Simulation summary

crystal	space group	method	ρ [g/cm^3]	ΔE vs. competing phases [meV atom⁻¹]	crystal binding energy relative to isolated atoms [eV per atom]	electronic density of states at the Fermi level N(E_F) [per eV per atom]
intermetallic EuAu2In	Fm-3m, no. 225	GGA-PBE	11.84	14	3.21	0.85